Relaxed structures from a DFT study of interstitial Ni at the Ga core of the 90° Shockley partial in GaAs (F-43m)

They can include metastable forms and reference structures, such as a clean host or a free molecule. Learned potentials proposed many of the starting structures, and made any amorphous part.

The defect in the dipole's cell (As288Ga288Ni, charge +3, net moment 1 μB), relaxed in r2SCAN:
577
Lattice="19.6274 -19.6999 0.0151 21.968 19.6999 -0.0305 0 0 16.0337" pbc="T T T"
As 20.431 -16.818 0.013
Ga 22.708 -15.966 0.009
As 15.682 -13.542 0.01
As 22.613 -13.518 0.009
Ga 17.999 -12.714 0.01
Ga 24.884 -12.644 0.004
As 10.985 -10.266 0.02
As 17.972 -10.255 0.003
Ga 29.511 -6.189 0.011
Ga 8.675 -6.071 0.021
As 29.57 -3.734 0.004
As 8.672 -3.527 0.013
Ga 3.841 -2.869 0.012
Ga 1.113 0.429 0.027
Ga 7.715 0.719 0.03
As 35.448 2.82 0.001
As 7.543 3.093 -0.006
Ga 37.759 3.703 -0.012
As 16.662 6.131 -0.009
As 30.599 6.1 0.026
As 23.582 6.174 -0.011
Ga 32.938 6.943 -0.003
Ga 18.972 6.963 -0.013
Ga 25.918 6.991 -0.005
As 12.137 9.422 -0.016
As 19.013 9.416 -0.006
As 25.968 9.459 -0.006
Ga 14.436 10.212 0.019
Ga 21.317 10.255 -0.013
Ga 28.301 10.286 0.006
As 21.292 12.713 -0.014
As 28.307 12.773 -0.009
Ga 16.7 13.464 -0.015
Ga 23.598 13.54 -0.015
As 23.501 15.999 -0.023
Ga 18.865 16.796 -0.023
As 3.477 -0.414 0.073
Ga 30.583 3.615 0.079
As 14.414 12.648 0.062
Ga 31.883 -3.014 0.21
As 32.44 -0.625 0.722
Ni 9.226 -0.774 0.892
As 34.735 -0.62 1.737
As 12.288 -3.656 1.934
As 28.788 -0.47 1.937
As 15 -0.417 1.946
Ga 24.319 0.434 1.919
Ga 10.708 0.662 1.901
As 16.988 -16.821 2.011
Ga 19.286 -15.98 2.018
As 19.169 -13.531 2.013
As 26.026 -13.435 2.012
Ga 14.472 -12.763 2.015
Ga 21.467 -12.702 2.015
As 14.472 -10.282 2.01
As 21.439 -10.25 2.004
As 28.303 -10.222 1.988
Ga 30.618 -9.49 1.996
Ga 9.819 -9.412 2.026
Ga 16.804 -9.45 2.01
Ga 23.735 -9.413 2.006
As 30.613 -7.068 2.001
As 16.851 -6.981 2.009
As 23.77 -6.965 1.997
As 9.845 -6.911 2.027
Ga 19.185 -6.159 2.001
Ga 26.075 -6.158 1.994
Ga 12.203 -6.13 1.972
As 5.085 -3.654 2.015
As 19.31 -3.698 1.999
As 26.168 -3.705 1.987
Ga 35.118 -3.038 2.003
Ga 14.68 -2.868 1.974
Ga 21.646 -2.857 1.987
Ga 28.475 -2.926 2.004
As 21.959 -0.409 1.965
Ga 17.367 0.413 1.952
Ga 39.29 0.43 1.974
Ga 4.672 0.47 2.029
As 4.226 2.9 2.005
As 17.667 2.856 1.98
As 24.624 2.879 1.975
As 10.853 3.053 1.976
Ga 34.155 3.564 2.005
Ga 19.993 3.698 1.978
Ga 27.002 3.673 1.988
Ga 6.438 3.848 2.04
Ga 13.182 3.764 1.984
As 27.083 6.142 1.993
As 34.101 6.064 1.993
As 13.241 6.194 1.989
As 20.111 6.151 1.989
Ga 29.433 6.937 2.035
Ga 15.551 6.966 1.996
Ga 22.428 6.99 1.99
Ga 8.688 7.057 1.957
As 15.575 9.404 2.015
As 22.477 9.449 1.992
As 29.465 9.428 2.011
Ga 17.869 10.231 1.998
Ga 24.797 10.277 1.994
As 17.841 12.68 1.999
As 24.787 12.742 1.99
Ga 20.128 13.519 1.99
Ga 27.11 13.575 1.996
As 20.026 15.974 1.979
Ga 22.308 16.813 1.979
As 21.988 19.271 1.992
Ga 32.901 -6.297 2.109
Ga 7.429 -2.823 2.077
As 31.706 2.771 2.132
As 32.864 -3.869 2.235
As 7.24 -0.355 2.278
Ga 31.034 0.397 2.446
As 11.714 -0.409 3.84
As 38.093 -0.435 3.913
Ga 27.642 0.409 3.891
Ga 35.703 0.411 3.875
As 20.442 -16.824 4.02
Ga 22.718 -15.979 4.042
As 15.678 -13.554 4.015
As 22.614 -13.532 4.019
Ga 17.996 -12.724 4.015
Ga 24.888 -12.675 4.034
As 10.983 -10.275 4.026
As 17.975 -10.266 4.009
As 24.859 -10.241 4.014
Ga 27.155 -9.451 4
Ga 13.313 -9.429 4.012
Ga 20.289 -9.438 4.008
As 20.332 -6.982 4
As 27.161 -7.024 3.999
As 13.346 -6.944 4.002
Ga 29.474 -6.324 4.004
Ga 8.68 -6.053 4.044
Ga 15.693 -6.137 4.009
Ga 22.643 -6.145 3.999
As 29.466 -3.911 3.992
As 36.253 -3.77 4.025
As 15.793 -3.663 4.015
As 22.761 -3.691 3.989
Ga 3.833 -2.877 4.012
Ga 18.165 -2.862 3.997
Ga 25.076 -2.866 3.987
Ga 11.157 -2.827 3.954
As 3.538 -0.412 4.014
As 18.439 -0.411 3.993
As 25.339 -0.415 3.958
Ga 1.176 0.43 3.987
Ga 14.02 0.438 3.999
Ga 20.819 0.427 3.974
As 28.141 2.831 4.015
As 14.267 2.882 3.971
As 21.122 2.872 3.98
As 35.419 2.852 3.992
As 7.537 3.025 4.034
Ga 16.575 3.698 3.986
Ga 23.467 3.706 3.978
Ga 37.757 3.691 3.977
Ga 9.778 3.911 4.015
As 16.671 6.145 3.999
As 23.583 6.165 3.988
As 9.819 6.311 3.972
Ga 32.938 6.93 4.005
Ga 12.131 7.03 3.993
Ga 18.978 6.968 3.993
Ga 25.919 6.984 3.993
As 19.016 9.417 3.997
As 12.133 9.452 3.999
As 25.968 9.455 3.995
Ga 14.445 10.199 4.028
Ga 21.317 10.256 3.996
Ga 28.301 10.286 4.008
As 21.291 12.712 3.993
As 28.312 12.773 4.001
Ga 16.701 13.481 4.011
Ga 23.596 13.538 3.991
As 23.496 15.996 3.981
Ga 18.869 16.814 3.975
As 8.707 -3.542 4.066
Ga 30.566 3.607 4.127
As 30.592 6.093 4.068
As 14.433 12.625 4.07
Ga 31.677 -3.039 4.237
Ga 8.09 0.665 4.42
As 31.155 -0.636 4.765
Ga 10.308 0.661 5.481
As 28.849 -0.617 5.751
As 34.786 -0.485 5.921
Ga 39.276 0.416 5.919
As 10.923 2.987 5.938
As 16.965 -16.833 6.014
Ga 19.27 -15.998 6.024
As 19.16 -13.545 6.02
As 26.031 -13.472 6.043
Ga 14.509 -12.723 6.02
Ga 21.46 -12.715 6.024
As 14.492 -10.258 6.01
As 21.432 -10.262 6.014
As 28.302 -10.218 6.011
Ga 30.614 -9.472 6.023
Ga 9.819 -9.423 6.034
Ga 16.819 -9.438 6.01
Ga 23.726 -9.422 6.016
As 16.863 -6.976 6
As 23.758 -6.977 6.007
As 30.612 -7.045 6.03
As 9.837 -6.93 6.041
Ga 19.193 -6.155 6
Ga 26.062 -6.186 6.005
Ga 12.183 -6.102 6.016
As 5.017 -3.704 6.022
As 19.319 -3.697 5.989
As 26.131 -3.743 6
As 12.242 -3.609 6.02
Ga 28.432 -3.021 5.977
Ga 21.652 -2.856 5.991
Ga 35.093 -2.947 6.012
Ga 7.319 -2.834 6.045
Ga 14.645 -2.826 6.035
As 21.946 -0.407 5.975
Ga 17.331 0.423 6.026
Ga 24.279 0.445 5.972
As 4.222 2.889 6.035
As 17.678 2.864 5.992
As 24.601 2.887 5.991
Ga 20.005 3.697 5.988
Ga 26.965 3.698 5.99
Ga 34.234 3.681 6.034
Ga 13.206 3.768 5.966
As 34.153 6.143 6.008
As 13.254 6.198 5.986
As 20.114 6.151 5.996
As 27.068 6.158 6.005
Ga 15.559 6.977 6.007
Ga 22.431 6.98 5.994
Ga 29.415 6.962 6.044
Ga 8.683 7.058 5.994
As 15.581 9.412 6.03
As 22.471 9.437 5.999
As 29.456 9.44 6.02
Ga 17.879 10.228 6.003
Ga 24.788 10.255 6
As 17.854 12.671 6.003
As 24.763 12.716 5.997
Ga 20.134 13.532 5.995
Ga 27.078 13.536 6
As 20.031 15.989 5.983
Ga 22.316 16.826 5.985
As 22.018 19.286 5.957
Ga 32.909 -6.286 6.085
As 14.926 -0.364 6.116
Ga 4.501 0.438 6.088
As 31.906 2.82 6.146
Ga 6.466 3.794 6.056
As 32.878 -3.855 6.165
As 6.789 -0.415 6.176
Ga 32.558 0.44 6.454
As 10.27 -0.4 7.735
Ga 10.856 -2.824 7.938
As 25.489 -0.41 7.916
Ga 27.89 0.423 7.883
Ga 35.945 0.385 7.873
As 20.427 -16.825 8.033
Ga 22.705 -15.98 8.042
As 15.682 -13.549 8.024
As 22.615 -13.527 8.029
Ga 17.998 -12.719 8.024
Ga 24.888 -12.656 8.032
As 10.983 -10.27 8.041
As 17.974 -10.26 8.015
As 24.874 -10.216 8.02
Ga 13.318 -9.446 8.016
Ga 20.288 -9.432 8.015
Ga 27.173 -9.404 8.012
As 13.365 -6.97 7.995
As 20.332 -6.974 8.007
As 27.203 -6.964 8.013
Ga 15.711 -6.164 8.005
Ga 29.513 -6.19 8.027
Ga 8.609 -6.133 8.041
Ga 22.644 -6.136 8.008
As 36.246 -3.793 7.999
As 15.838 -3.702 7.991
As 22.767 -3.679 7.998
As 29.571 -3.734 8.02
Ga 3.822 -2.868 8.036
Ga 18.196 -2.878 7.996
Ga 25.087 -2.851 7.997
As 18.518 -0.43 7.976
As 38.249 -0.44 7.958
Ga 1.118 0.421 8.043
Ga 20.846 0.43 7.976
As 35.446 2.817 8.016
As 7.623 2.906 8.024
As 21.128 2.875 7.995
As 28.174 2.86 7.973
As 14.311 3.02 8
Ga 16.631 3.748 7.998
Ga 23.465 3.715 7.997
Ga 37.758 3.697 8.002
Ga 9.852 3.823 7.952
As 30.596 6.099 8.043
As 9.832 6.244 7.977
As 16.697 6.182 8.01
As 23.576 6.167 8.004
Ga 32.937 6.94 8.015
Ga 12.133 7.007 7.992
Ga 19 6.991 8.003
Ga 25.91 6.976 8.011
As 12.137 9.43 8
As 19.024 9.437 8.011
As 25.95 9.438 8.01
Ga 14.438 10.217 8.036
Ga 21.325 10.264 8.004
Ga 28.277 10.253 8.025
As 21.292 12.719 8.002
As 28.259 12.723 8.013
Ga 16.703 13.467 8.001
Ga 23.595 13.54 8.003
As 23.49 15.997 7.996
Ga 18.87 16.797 7.992
As 8.53 -3.663 8.051
As 3.466 -0.415 8.107
Ga 30.581 3.614 8.095
As 14.416 12.652 8.079
Ga 31.885 -3.014 8.226
Ga 7.934 0.444 8.152
Ga 13.94 0.629 8.172
As 32.442 -0.625 8.738
Ga 11.545 0.656 9.488
As 34.739 -0.62 9.752
As 12.251 -3.608 9.884
Ga 24.324 0.436 9.931
As 10.951 2.988 9.947
As 16.98 -16.825 10.028
Ga 19.276 -15.983 10.033
As 19.165 -13.533 10.028
As 26.037 -13.487 10.016
Ga 14.472 -12.769 10.028
Ga 21.462 -12.702 10.026
As 14.476 -10.291 10.018
As 21.437 -10.249 10.019
As 28.302 -10.229 10.006
Ga 16.807 -9.457 10.02
Ga 30.615 -9.49 10.013
Ga 9.818 -9.412 10.048
Ga 23.731 -9.406 10.017
As 30.613 -7.068 10.018
As 16.858 -6.989 10.012
As 23.769 -6.959 10.012
As 9.835 -6.915 10.039
Ga 19.189 -6.162 10.011
Ga 26.074 -6.153 10.012
Ga 12.186 -6.099 9.966
As 5.045 -3.669 10.045
As 19.321 -3.7 10.004
As 26.167 -3.7 10.005
Ga 35.12 -3.038 10.02
Ga 14.677 -2.858 9.97
Ga 21.653 -2.853 9.999
Ga 28.475 -2.925 10.02
As 28.786 -0.469 9.953
As 15.153 -0.424 10.011
As 21.967 -0.405 9.972
Ga 17.473 0.429 9.984
Ga 39.283 0.426 9.988
As 4.232 2.882 10.023
As 17.698 2.875 10.003
As 24.623 2.88 9.992
Ga 34.154 3.562 10.021
Ga 20.014 3.708 10.002
Ga 27.002 3.672 10.005
Ga 6.474 3.775 9.996
Ga 13.208 3.846 10.005
As 27.082 6.14 10.011
As 34.1 6.061 10.01
As 20.122 6.158 10.008
As 13.267 6.256 10.014
Ga 8.684 7.048 9.969
Ga 15.577 6.996 10.018
Ga 22.435 6.992 10.009
As 15.587 9.427 10.035
As 22.476 9.448 10.011
As 29.463 9.424 10.029
Ga 17.879 10.245 10.017
Ga 24.792 10.271 10.013
As 17.845 12.69 10.018
As 24.774 12.733 10.01
Ga 20.131 13.524 10.01
Ga 27.091 13.565 10.018
As 20.024 15.976 9.999
Ga 22.304 16.814 10
As 21.976 19.27 10.006
Ga 32.901 -6.297 10.126
Ga 7.361 -2.795 10.091
Ga 4.659 0.441 10.092
As 31.704 2.77 10.148
Ga 29.433 6.935 10.054
As 32.865 -3.869 10.252
As 7.055 -0.337 10.271
Ga 31.033 0.396 10.461
As 11.799 -0.39 11.71
Ga 11.19 -2.796 11.935
As 38.09 -0.434 11.932
Ga 27.641 0.41 11.909
Ga 35.702 0.41 11.893
As 20.431 -16.822 12.034
Ga 22.708 -15.975 12.03
As 15.676 -13.554 12.031
As 22.608 -13.528 12.029
Ga 17.994 -12.723 12.029
Ga 24.883 -12.675 12.012
As 10.985 -10.276 12.044
As 17.973 -10.266 12.025
As 24.857 -10.24 12.017
Ga 27.154 -9.451 12.012
Ga 13.316 -9.433 12.013
Ga 20.287 -9.437 12.022
As 13.352 -6.951 11.982
As 20.331 -6.98 12.016
As 27.16 -7.023 12.016
Ga 29.473 -6.323 12.022
Ga 15.702 -6.154 12.009
Ga 22.641 -6.142 12.015
Ga 8.683 -6.021 12.048
As 29.465 -3.911 12.009
As 36.251 -3.769 12.044
As 15.815 -3.687 11.994
As 22.761 -3.687 12.006
Ga 3.813 -2.875 12.04
Ga 18.183 -2.87 12.002
Ga 25.076 -2.863 12.005
As 3.466 -0.419 12.04
As 18.508 -0.421 12.021
As 25.336 -0.411 11.977
Ga 1.136 0.428 12.017
Ga 14.082 0.419 12.012
Ga 20.865 0.428 11.998
As 28.141 2.832 12.033
As 14.278 2.881 11.976
As 21.132 2.877 12.007
As 35.416 2.85 12.01
As 7.565 3.008 12.025
Ga 16.578 3.699 12.005
Ga 23.474 3.71 12.001
Ga 37.753 3.69 11.995
Ga 9.82 3.861 11.972
As 16.679 6.146 12.019
As 23.587 6.169 12.009
As 9.835 6.276 11.964
Ga 32.938 6.929 12.024
Ga 12.131 7.042 12.013
Ga 18.983 6.97 12.012
Ga 25.922 6.988 12.012
As 19.018 9.418 12.016
As 12.131 9.461 12.021
As 25.972 9.459 12.014
Ga 14.445 10.201 12.048
Ga 21.318 10.255 12.016
Ga 28.304 10.293 12.024
As 21.288 12.71 12.014
As 28.318 12.782 12.015
Ga 16.701 13.482 12.03
Ga 23.591 13.534 12.013
As 23.484 15.99 12.007
Ga 18.866 16.815 11.995
As 8.715 -3.5 12.056
Ga 30.566 3.607 12.145
As 30.592 6.093 12.087
As 14.432 12.627 12.09
Ga 31.676 -3.04 12.255
Ga 8.092 0.631 12.349
As 31.154 -0.636 12.781
Ga 10.357 0.64 13.37
As 28.848 -0.617 13.768
As 34.786 -0.484 13.94
Ga 39.261 0.417 13.947
As 10.907 2.971 13.938
As 16.962 -16.83 14.033
Ga 19.267 -15.993 14.037
As 19.158 -13.54 14.038
As 26.021 -13.436 14.031
Ga 14.509 -12.72 14.036
Ga 21.457 -12.71 14.034
As 14.491 -10.254 14.022
As 21.429 -10.257 14.03
As 28.305 -10.227 14.018
Ga 30.613 -9.469 14.043
Ga 9.82 -9.412 14.049
Ga 16.819 -9.438 14.026
Ga 23.725 -9.423 14.024
As 16.862 -6.977 14.015
As 23.756 -6.978 14.022
As 30.61 -7.043 14.049
As 9.85 -6.911 14.042
Ga 19.192 -6.157 14.018
Ga 26.061 -6.186 14.021
Ga 12.209 -6.134 14.002
As 5.05 -3.684 14.038
As 12.299 -3.663 13.969
As 19.319 -3.699 14.008
As 26.129 -3.743 14.018
Ga 28.43 -3.021 13.994
Ga 14.686 -2.877 14.016
Ga 21.653 -2.857 14.011
Ga 35.091 -2.946 14.031
As 21.956 -0.409 14.012
Ga 17.387 0.415 14.036
Ga 24.287 0.446 13.999
As 4.21 2.902 14.027
As 17.671 2.859 14.014
As 24.605 2.889 14.013
Ga 19.999 3.697 14.013
Ga 26.968 3.701 14.01
Ga 6.433 3.845 13.989
Ga 13.192 3.752 13.963
As 20.114 6.15 14.017
As 34.154 6.143 14.026
As 13.249 6.185 13.999
As 27.072 6.162 14.024
Ga 8.692 7.045 13.98
Ga 15.553 6.968 14.023
Ga 22.432 6.983 14.015
As 15.578 9.404 14.049
As 22.476 9.44 14.018
As 29.46 9.447 14.036
Ga 17.875 10.222 14.021
Ga 24.795 10.264 14.019
As 17.852 12.667 14.022
As 24.777 12.726 14.016
Ga 20.131 13.528 14.015
Ga 27.095 13.555 14.015
As 20.025 15.986 14.004
Ga 22.308 16.825 14.008
As 21.996 19.285 13.988
Ga 32.908 -6.286 14.103
Ga 7.362 -2.802 14.055
As 6.778 -0.378 14.137
As 15.02 -0.426 14.069
Ga 4.469 0.451 14.07
Ga 34.235 3.681 14.052
Ga 29.418 6.967 14.063
As 32.877 -3.854 14.183
As 31.906 2.82 14.164
Ga 32.556 0.44 14.471
As 11.227 -0.362 15.632
As 25.492 -0.412 15.94
Ga 27.892 0.422 15.903
Ga 35.941 0.387 15.895
Ga 9.839 3.838 15.945
As 24.873 -10.208 16.032
Ga 13.322 -9.446 16.033
Ga 20.287 -9.431 16.035
Ga 27.177 -9.409 16.021
As 13.368 -6.973 16.011
As 20.328 -6.973 16.028
As 27.204 -6.968 16.027
Ga 15.714 -6.168 16.026
Ga 22.643 -6.142 16.027
As 36.243 -3.796 16.017
As 15.838 -3.708 16.017
As 22.764 -3.683 16.019
Ga 18.194 -2.883 16.017
Ga 25.084 -2.853 16.016
Ga 11.112 -2.816 15.957
As 18.51 -0.434 16.016
As 38.243 -0.44 15.984
Ga 20.839 0.428 16.008
Ga 13.818 0.466 16.007
As 14.212 2.894 15.998
As 21.126 2.874 16.015
As 28.177 2.86 15.991
Ga 16.554 3.681 16.015
Ga 23.466 3.719 16.016
As 9.826 6.256 15.985
Ga 12.134 6.998 16.005
